Compound; Case; Functional; Remark; Energy referenced to the polar Pca21 film [meV per formula unit]
Zn-substituted Pbca ZrO2 (antipolar orthorhombic), Zn/(all cations) = 3.12%, compensating O vacancy site fraction = 1.56%; clamped to the polar phase's (001) plane at +2% biaxial strain, in its own lowest orientation, one quasi-random Zr31ZnO63 cell; PBEsol; not checked against measurements; -14.4
polar orthorhombic Hf0.5Zr0.5O2 (space group 29) with cation-site Er at 6.25% and compensating O vacancies on 1.56% of the O sublattice; clamped to the polar phase's (001) plane at +2% biaxial strain, in its own lowest orientation, one quasi-random Hf15Zr15Er2O63 cell; LDA; not checked against measurements; -13.4
vacancy-compensated Sc-doped HfO2 (monoclinic, P21/c) with 12.5% Sc on cation sites and 3.12% vacancies on O sites; clamped to the polar phase's (001) plane at +2% biaxial strain, in its own lowest orientation, one quasi-random Hf28Sc4O62 cell; r²SCAN; not checked against measurements; -91.8
HfO2 in the orthorhombic Pbcn structure with 6.25% Ti substitution on the cation sublattice; clamped to the polar phase's (001) plane at +2% biaxial strain, in its own lowest orientation, one quasi-random Hf30Ti2O64 cell; PBEsol; not checked against measurements; 105.7
monoclinic (P21/c) Hf0.5Zr0.5O2 with Sr on 6.25% of the cation sites and compensating vacancies on 3.12% of the O sites; clamped to the polar phase's (001) plane at 0% biaxial strain, in its own lowest orientation, one quasi-random Hf15Zr15Sr2O62 cell; r²SCAN+rVV10; not checked against measurements; -11.0
Gd-doped tetragonal (P42/nmc) ZrO2 with Gd on 12.5% of cation sites and compensating vacancies on 3.12% of O sites; clamped to the polar phase's (111) plane at +2% biaxial strain, in its own lowest orientation, one quasi-random Zr28Gd4O62 cell; HSE06 on r²SCAN+rVV10 geometries; "the same calculation in r2SCAN+rVV10 missed its lab check; the polar phase is strongly distorted; a more distorted form of the stress-free polar phase is lower; the tetragonal cell is distorted, and is tetragonal only on average"; -39.9
polar orthorhombic (Pca21) HfO2 with Sc on 6.25% of the cation sites and compensating vacancies on 1.56% of the O sites; clamped to the polar phase's (001) plane at -2% biaxial strain, in its own lowest orientation, one quasi-random Hf30Sc2O63 cell; PBEsol; not checked against measurements; -24.7
vacancy-compensated Ga-doped ZrO2 (monoclinic, P21/c) with 12.5% Ga on cation sites and 3.12% vacancies on O sites; clamped to the polar phase's (111) plane at 0% biaxial strain, in its own lowest orientation, one quasi-random Zr28Ga4O62 cell; r²SCAN; "not checked against measurements; the polar phase is strongly distorted; the monoclinic phase is strongly distorted"; 16.9